First-principles data

With r²SCAN, we obtain for AmMoN3 in C2/c a nearest neighbours (Mo–N) of 1.78 Å and a nearest neighbours (Am–N) of 2.33 Å. With r²SCAN, we obtain for Hf$_{3}$AuC in Pm-3m a nearest neighbours (Hf–C) of 2.22 Å and a nearest neighbours (Hf–Au) of 3.14 Å. With r²SCAN, we obtain for Ti$_{6}$GeSb$_{2}$ in P-62m a nearest neighbours (Ti–Ge) of 2.53 Å and a nearest neighbours (Ti–Sb) of 2.75 Å. With r²SCAN, we obtain for NiRh$_{18}$Zn$_{10}$B$_{8}$ in P4/mbm a nearest neighbours (Rh–B) of 2.10 Å, a nearest neighbours (Zn–Zn) of 2.52 Å, a nearest neighbours (Ni–Rh) of 2.55 Å, a nearest neighbours (Rh–Zn) of 2.57 Å and a nearest neighbours (Zn–B) of 2.58 Å.